{"compound": "monoclinic cadmium metasilicate", "system": "[010] axis strained uniaxially by +2%", "method": "DFT (PBEsol)", "remark": "without LO-TO splitting", "maximum zone-center phonon frequency (no LO-TO splitting) [cm^-1]": 1075}
{"compound": "CoCuPdPt", "space_group": "P4mm, no. 99", "system": "uud state", "method": "LDA (VWN)", "net magnetization [μ_B/atom]": 0.25}
{"compound": "cesium tribromide (CsBr3)", "space_group": "R-3m, no. 166", "method": "MACE-MPA-0 (machine-learned potential)", "C11 [GPa]": 9.76, "C12 [GPa]": 5.83, "C13 [GPa]": 7.53, "C33 [GPa]": 14.75, "C44 [GPa]": -0.18}
{"compound": "CoPtSi2Ti2", "space_group": "R3m, no. 160", "system": "constrained to the Ti2CoNiSi2 lattice", "method": "r2SCAN meta-GGA", "mean density of states in a window of roughly ±0.2 eV centred on EF [states/eV per atom]": 0.487, "shear modulus (VRH average) [GPa]": 54.87, "E_VRH [GPa]": 152.4, "C11 [GPa]": 298.4, "C12 [GPa]": 190.3, "C13 [GPa]": 192.0}
{"compound": "BaO6PbTi2", "space_group": "Amm2, no. 38", "method": "r2SCAN meta-GGA", "E_form [eV atom⁻¹]": -3.01}
{"compound": "CH7N7O4", "space_group": "Pc, no. 7", "system": "ε_biax = +1.2% in the (001) plane", "method": "HSE06+D3(BJ)", "computed band-gap energy [eV]": 3.84}
{"compound": "Co4Hf3V", "space_group": "P4/mmm, no. 123", "system": "ε_biax = +2% in the (001) plane", "method": "DFT (PBEsol)", "a-axis lattice constant [Å]": 3.131, "cell length c [Å]": 11.86, "mass density [g/cm3]": 11.75, "average distance from each atom to its closest neighbor [Å]": 2.647, "shortest center-to-vertex distance in the V coordination polyhedron [Å]": 2.564, "longest V bond length in the first coordination shell [Å]": 2.564}
{"compound": "Mn3Nb2Ta", "space_group": "I4/mmm, no. 139", "system": "I4/mmm ordered phase, 67% dissimilar pairs", "method": "MACE-MPA-0 (machine-learned potential)", "average volume per atom [Å3/atom]": 14.4}
{"compound": "HfLuNO2", "space_group": "Imma, no. 74", "system": "pressurized to 2.5 GPa", "method": "SevenNet-0 (machine-learned potential)", "average volume per atom [Å3/atom]": 12.6}
{"compound": "Ti8Co3Ag", "space_group": "P4/mmm", "method": "r2SCAN meta-GGA", "E_form [eV atom⁻¹]": -0.23}
{"compound": "RbY2TlSe4", "space_group": "P-6m2", "system": "-1% biaxial strain in the (11-20) plane", "method": "DFT (PBEsol)", "direction-averaged hole mass mh (harmonic mean) [mₑ]": 0.573, "total energy per atom referenced to zero strain [meV/atom]": 1.512, "⟨σ∥⟩ (tension positive) [GPa]": -0.815}
{"compound": "KOTl", "space_group": "C2/m, no. 12", "system": "[100] axis strained uniaxially by +1.6%", "method": "evGW@r2SCAN", "computed band-gap energy [eV]": 2.52}
{"compound": "NpS", "space_group": "Fm-3m", "system": "+0.8% biaxial strain in the (001) plane", "method": "HSE06 hybrid DFT", "remark": "doubtful: the cells may be in different spin or electronic states, so their differences needn't come from the stated change", "average volume per atom [Å3/atom]": 22.2}
{"compound": "copper(I) oxide (Cu2O)", "space_group": "P4_2/mnm, no. 136", "method": "DFT-LDA", "E_form [eV atom⁻¹]": -0.39, "experimental value": "Cu2O (α): formation enthalpy -166.69 kJ/mol (298 K)"}
{"compound": "Ca2In", "space_group": "I4/mmm", "method": "r2SCAN+rVV10", "Fermi-surface average of vF [10⁵ m/s]": 6.026}
{"compound": "Co2Cu6Ni3Pt5", "space_group": "P1, no. 1", "system": "P1 ordered phase, 41% dissimilar pairs", "method": "r2SCAN meta-GGA", "computed band-gap energy [eV]": 0.00}
{"compound": "AsC2MgTa4", "space_group": "P-6m2, no. 187", "method": "WC", "mean density of states in a window of roughly ±0.2 eV centred on EF [states/eV per atom]": 0.369}
{"compound": "Bi2CaS4", "space_group": "I422, no. 97", "method": "r2SCAN meta-GGA", "computed direct gap Eg,dir [eV]": 1.145}
{"compound": "H2KO3PS", "space_group": "Cm, no. 8", "system": "ε_biax = +3% in the (001) plane", "method": "DFT-LDA", "computed band-gap energy [eV]": 4.21}
{"compound": "ZrTi7Au2Ag2", "space_group": "I4mm", "system": "+2.25% biaxial strain in the (001) plane, other dimensions held", "method": "r2SCAN meta-GGA", "average distance from each atom to its closest neighbor [Å]": 2.870, "shortest center-to-vertex distance in the Zr coordination polyhedron [Å]": 2.971, "longest Zr bond length in the first coordination shell [Å]": 3.091}
{"compound": "Ta2Co7", "space_group": "C2/m", "method": "DFT (PBEsol)", "remark": "doubtful: it relaxed to a cell whose proportions differ from the given one's by over 8%", "mean density of states in a window of roughly ±0.2 eV centred on EF [states/eV per atom]": 1.335, "spin polarisation near the Fermi level [%]": -53.41, "max. atomic spin moment ms [Bohr magnetons]": 1.078}
{"compound": "germanium(IV) sulfide (GeS2)", "space_group": "I-42d, no. 122", "system": "ε_biax = -1% in the (100) plane", "method": "PBEsol+D3(BJ)", "electron effective mass [mₑ]": 0.54}
{"compound": "delafossite CuInO2", "space_group": "R-3m", "method": "vdW-DF-cx", "electron effective mass [mₑ]": 0.49}
{"compound": "CaCo3NbTa", "space_group": "I4/mmm, no. 139", "method": "DFT (PBEsol)", "average volume per atom [Å3/atom]": 15.6}
{"compound": "KCdBiBr6", "space_group": "P312", "method": "DFT (PBEsol)", "C33 [GPa]": 11.27, "C44 [GPa]": 5.07, "Hill-averaged Poisson ratio": 0.332, "longitudinal wave velocity of the polycrystalline aggregate [km/s]": 2.113, "vt (polycrystal) [km/s]": 1.059, "Debye temperature from elastic constants [K]": 107.3}
{"compound": "manganese metal (Mn)", "space_group": "P6_3/mmc, no. 194", "system": "pressurized to 5 GPa", "method": "optB88-vdW", "mean density of states in a window of roughly ±0.2 eV centred on EF [states/eV per atom]": 1.319}
{"compound": "MgSnTe2", "space_group": "P4/nmm, no. 129", "method": "SOGGA", "E_form [eV atom⁻¹]": -0.52}
{"compound": "Au3Ba2GaIn4", "space_group": "P-4m2, no. 115", "system": "ε_biax = -0.5% in the (100) plane", "method": "DFT (PBEsol)", "mean density of states in a window of roughly ±0.2 eV centred on EF [states/eV per atom]": 0.524, "⟨σ∥⟩ (tension positive) [GPa]": -0.507}
{"compound": "Ti3VC3N", "space_group": "R3m", "method": "SG4", "mean density of states in a window of roughly ±0.2 eV centred on EF [states/eV per atom]": 0.334}
{"compound": "C5NbSi3W", "space_group": "P3m1, no. 156", "method": "PET-OMat-S (machine-learned potential)", "lowest q = 0 optical phonon frequency ν_opt (minus sign if imaginary) [cm^-1]": 65.33}
{"compound": "C3N3Ta4V2", "space_group": "P3m1, no. 156", "method": "PET-OMat-S (machine-learned potential)", "shear modulus (VRH average) [GPa]": 176.3, "E_VRH [GPa]": 445.7, "C11 [GPa]": 562.9, "C12 [GPa]": 180.0, "C13 [GPa]": 161.8, "C33 [GPa]": 711.9}
{"compound": "Ga6AsP5", "space_group": "C222", "system": "-1.6% uniaxial strain along [010]", "method": "PET-OMat-S (machine-learned potential)", "total energy per atom referenced to zero strain [meV/atom]": 1.494, "applied uniaxial stress (σ > 0 for tension) [GPa]": -1.355}